Computed values

crystal & symmetry & case & method & calculated electronic band gap [eV] & observed \\
\hline
trigonal Zr$_3$Pd$_4$In$_2$ & #164 & at p = 6 GPa & hybrid DFT (HSE06) & 0.00 & - \\
cubic TiAg & #221 & in the TiCo lattice & r2SCAN+SOC & 0.00 & - \\
Fr2HfCl6 & P-3m1 & - & r2SCAN0 & 6.65 & - \\
MnPdNi & C2/m & - & DFT (r2SCAN) & 0.00 & - \\
tetragonal PrTiGe & #129 & ε$_{biax}$ = +2.4% in the (100) plane & DFT-PBEsol & 0.00 & - \\
orthorhombic Al$_4$B$_3$P$_7$ & #44 & - & TASK & 1.36 & - \\
thiourea (CH4N2S) & Pnma & +2.4% uniaxial strain along [001] & B3PW91 & 4.96 & - \\
tetragonal In$_2$CS & #122 & +1.5% [110] uniaxial strain & DFT-PBEsol & 0.58 & - \\
trigonal V$_3$S$_4$Se$_2$ & #156 & - & rVV10 & 0.00 & - \\
orthorhombic ZnPtO$_3$ & #65 & - & hybrid DFT (HSE06) & 1.84 & - \\
monoclinic C$_{32}$H$_{16}$O$_6$ & #14 & at p = 1 GPa & HSE06+D3(BJ) & 1.52 & - \\
karrooite (magnesium dititanate) & #63 & [010], [100] shear strain component = +3.6% & hybrid DFT (HSE06) & 4.43 & unstrained MgTi2O5 (Cmcm): band gap = 3.6 eV (298 K) \\